With r2SCAN, we obtain for BaNiAl4Si2 [R-3m] a V/N of 20 Å3/atom.